Calculated properties

NbTi3Si8 (Pmm2, orthorhombic) by r²SCAN -> density of states within about 0.4 eV of the Fermi level 0.296 states/eV per atom
LaIr3GeSi (P6/mmm, hexagonal) by r²SCAN -> density of states within about 0.4 eV of the Fermi level 0.276 states/eV per atom
ordered NbW0.5Mo0.5Te4 (Pmm2, orthorhombic) by r²SCAN (remark: doubtful) -> density of states within about 0.4 eV of the Fermi level 0.474 states/eV per atom
Li2SrTa2S7 (I4/mmm, tetragonal), external pressure of 2 GPa by AM05 (remark: doubtful: the average over energy may be far from the value at the Fermi level itself, and can even change the other way) -> density of states within about 0.4 eV of the Fermi level 0.166 states/eV per atom
Hg6SeTe5 (Cmmm) by LDA -> density of states within about 0.4 eV of the Fermi level 0.514 states/eV per atom
CoGa3 (P4_2/mnm, tetragonal) by PBEsol -> density of states within about 0.4 eV of the Fermi level 0.397 states/eV per atom
BaFe2Al9 (P6/mmm, hexagonal) by MS2 (remark: doubtful) -> density of states within about 0.4 eV of the Fermi level 0.509 states/eV per atom
AlP2N3 (C2/m), +1% biaxial strain in the (001) plane, other dimensions held by rev-vdW-DF2 -> density of states within about 0.4 eV of the Fermi level 0.150 states/eV per atom, energy relative to the unstrained cell 0.860 meV/atom, mean in-plane stress, positive in tension 1.503 GPa
RuCo4Si10 (C2/m, monoclinic), external pressure of 8 GPa by WC -> density of states within about 0.4 eV of the Fermi level 0.286 states/eV per atom
stannite-type Cu2FeGeSe4, lattice parameters set to Cu2FeSnSe4 values by LDA -> density of states within about 0.4 eV of the Fermi level 0.471 states/eV per atom, largest spin moment on one atom 3.088 μB
TaWS2Se2 (P3m1, trigonal) by LDA (remark: doubtful: the average over energy may be far from the value at the Fermi level itself, and can even change the other way) -> density of states within about 0.4 eV of the Fermi level 0.355 states/eV per atom
Pt2NiCu9 (P4/mmm) by LDA (remark: doubtful) -> density of states within about 0.4 eV of the Fermi level 0.480 states/eV per atom
Ga2AlB3P6 (P3m1, trigonal) by PBE -> density of states within about 0.4 eV of the Fermi level 0.266 states/eV per atom
PtNi3Ge4 (Pmc2_1, orthorhombic), +4.5% [100] uniaxial strain by r²SCAN -> density of states within about 0.4 eV of the Fermi level 0.309 states/eV per atom, uniaxial stress, positive in tension 5.117 GPa
TaNbVN3 (Pm, monoclinic), biaxially strained by -2.4% in the (100) plane by r²SCAN -> density of states within about 0.4 eV of the Fermi level 0.119 states/eV per atom, energy relative to the unstrained cell 30.37 meV/atom, mean in-plane stress, positive in tension -20.46 GPa
W2NbVS8 (Pmm2, orthorhombic) by PBE+D3(BJ) (remark: doubtful) -> density of states within about 0.4 eV of the Fermi level 0.438 states/eV per atom
Ta5VN6 (P-6, hexagonal), +0.5% [1-100] uniaxial strain by r²SCAN -> density of states within about 0.4 eV of the Fermi level 0.155 states/eV per atom, energy relative to the unstrained cell 0.337 meV/atom, uniaxial stress, positive in tension 2.190 GPa
ordered Mo0.75W0.25Si2 (Immm, orthorhombic), biaxially strained by +1% in the (010) plane by PBE -> density of states within about 0.4 eV of the Fermi level 0.125 states/eV per atom, energy relative to the unstrained cell 3.776 meV/atom, mean in-plane stress, positive in tension 4.595 GPa
TiWCN (P3) by PBE -> density of states within about 0.4 eV of the Fermi level 0.356 states/eV per atom
TaVN2 (P3m1, trigonal), -2% [0001] uniaxial strain by WC -> density of states within about 0.4 eV of the Fermi level 0.548 states/eV per atom
NbWMo2S8 (P3m1, trigonal), biaxially strained by -1% in the (0001) plane by optB88-vdW -> density of states within about 0.4 eV of the Fermi level 0.189 states/eV per atom
Ni10Zn3Si3 (Amm2, orthorhombic), biaxially strained by +1.5% in the (010) plane by PBE -> density of states within about 0.4 eV of the Fermi level 0.531 states/eV per atom
ZrAs2 (Pnma, orthorhombic), [100]–[010] shear strain: +4.5% by r²SCAN -> density of states within about 0.4 eV of the Fermi level 0.171 states/eV per atom, energy relative to the unstrained cell 12.79 meV/atom, shear stress 4.600 GPa
ordered Mg0.5Cd0.5Ti2O4 (F-43m, cubic), lattice parameters set to MgNiTi4O8 values by PBE -> density of states within about 0.4 eV of the Fermi level 0.495 states/eV per atom, spin polarisation near the Fermi level 2.42 %, largest spin moment on one atom 0.465 μB